DFT (r2SCAN) gives ordered Sr0.5Ca0.5RuO3 [Pmc21] (remark: metallic, and in good metals electrons carry most of the heat) a Pugh ratio (K/G) of 2.34, a vl of 7.07 km s⁻¹, a transverse elastic wave velocity vt of 3.69 km s⁻¹, a mean sound velocity vm of 4.13 km s⁻¹, a ΘD of 540 K and a minimum lattice contribution to the thermal conductivity of 1.6 W/(m K).